Computed values

* CuAu-I ordered In0.5Ga0.5As in P-4m2, Ti_Ga, N↑ − N↓ equivalent to 0 μB at q = +1 and 1 μB at q = 0: r2SCAN meta-GGA (remark: one charge would lose its carrier to a band) mass-weighted displacement ΔQ between the charge states (+1/0) 1.42 amu^½ Å, largest displacement of an atom between the charge states (+1/0) 0.05 Å